Computed values

gaseous SeH(OMe) (name: hydrido(methoxo)selenium) was studied in B2GP-PLYP-D3(BJ)//ωB97X-D3(BJ) (remark: not checked against measurements), where its ionisation energy (vertical) equals 9.18 eV, its adiabatic ionisation potential (AIP) equals 8.61 eV, its adiabatic electron affinity (AEA) equals 0.53 eV and its anion vertical detachment energy equals 2.32 eV.

Within r²SCAN ΔSCF, the (Al_Ga + Si_Ga) complex in InGaZnO₄ (space group P2/m) (Ga and Zn ordered in rows, charge +1, atom: Si with 4 O at 1.63 to 1.67 Å, part of the defect) (remark: such values missed their lab check; the frozen core may make Si's shifts 10 to 20% too large) is found to have a Si 2p core-level binding energy shift relative to substitutional Si on the Ga site in charge state +1 of -0.03 eV, an initial-state term of ΔE_B(Si 2p) (reference: Si on the Ga site, defect charge +1) of -0.04 eV and a final-state screening term in ΔE_B(Si 2p) relative to Si_Ga(q = +1) of 0.01 eV.

the gas-phase reaction TaCl3(OH)2 → TaCl3(OH) + OH was studied in PBE0-D3(BJ), where its d_reactant(Ta-O), leaving ligand equals 1.871 angstrom, its total WMBO to the leaving ligand equals 1.06, its relaxed stretching force constant of the bond being broken equals 385 N/m, its atoms-in-molecules (AIM) charge on the leaving ligand in the reactant equals -0.54 e and its D_e to unrelaxed fragments equals 520 kJ/mol.

Within r²SCAN+rVV10, EtCOOH adsorbed on bare anatase TiO2(101) (molecular adsorbate, areal density 0.86 nm⁻²) is found to have a minimum O-Ti distance between adsorbate O and surface Ti of 2.09 angstrom, a minimum H···O distance of the O–H···O hydrogen bonds donated by the adsorbate of 1.58 angstrom, a largest C-O bond length change, adsorbed minus free molecule of -0.058 angstrom and a largest O-H bond length change, adsorbed minus free molecule of 0.046 angstrom.

Within r²SCAN-D4//ωB97X-D3(BJ), gas-phase H⁺ formation via e⁻ + MgH → Mg + H⁺ + 2e⁻ (remark: not checked against measurements) is found to have a thermodynamic threshold energy at 0 K of 15.13 eV.

Within ωB97M-V//ωB97X-D3(BJ), the gas-phase dissociative electron attachment e⁻ + SiH2MeCl → SiHMeCl⁻ + H (remark: not checked against measurements) is found to have a thermodynamic threshold energy at 0 K of 2.25 eV.

Mn at the coincidence interface of Mo(001) with TiN(001) (one solute atom per 0.79 nm², matched at 8:9 surface cells, rotated by 45°, TiN strained by -0.7% and -0.7%) was studied in RPBE (remark: the same calculation in r2SCAN missed its lab check; an idealized interface, with no sites tried inside the TiN), where its Rice-Wang change in work of separation per solute atom, solute on the TiN fracture surface (negative if embrittling) equals 3.14 eV.

The reaction Hf-O + HF → Hf-F + H-O of one molecule with one Hf-O bond in HfAl₂O₅ in non-crystalline form (for a single typical 2.23 Å bond, target Hf 5-fold coordinated by O, leaving O attached to 1 Al and 2 Hf at 100° and 140° to the bond) was studied in rev-vdW-DF2 on r²SCAN+rVV10 geometries (remark: the same calculation in r2SCAN+rVV10 missed its lab check on reaction energies; a learned potential made the glass; other bonds change too; the search is unsure in glasses with a metal; the molecule falls apart with no barrier), where its ΔE_r with respect to the isolated gas molecule and the empty glass host (exothermic if < 0) equals 0.44 eV.